Computed values

r2SCAN+rVV10//rev-vdW-DF2 gives CH₂CC adsorbed on the Al/Co-terminated CoAl(110) surface (remark: the same calculation in rev-vdW-DF2 missed its lab check; the slab's lower magnetic state isn't used) a formation energy (against CH4(g) and H2(g)) of 3.94 eV.

transition-state theory on r2SCAN+rVV10 gives Cu/Cu(100), single adatom at a close-packed step (remark: this method missed its lab check on barriers) a rate per path of hopping on the terrace (25 °C) of 130 s⁻¹, a rate per path of hopping on the terrace (100 °C) of 16000 s⁻¹, a rate per path of hopping on the terrace (250 °C) of 4.1e+06 s⁻¹ and a rate per path of hopping on the terrace (400 °C) of 8.6e+07 s⁻¹.

rev-vdW-DF2 gives the reaction CH3N(CH3)CH2CNCH3* → CH3NCCH2* + N(CH3)2* on Si-terminated CoSi2(111) (remark: not checked against measurements) a reaction energy (each species adsorbed separately) of -0.37 eV.

a collision-limit estimate on ωB97M(2)//PBE0-D3(BJ) predicts that the gas-phase reaction RhCp(CO)(PEt3) → RhCp(PEt3) + CO (remark: not checked against measurements; a ground state's spin is unsure) has a log10 of an upper bound on the high-pressure rate constant in s⁻¹ (200 °C) of -9.2, a log10 of an upper bound on the high-pressure rate constant in s⁻¹ (300 °C) of -4.5 and a log10 of an upper bound on the high-pressure rate constant in s⁻¹ (400 °C) of -1.1.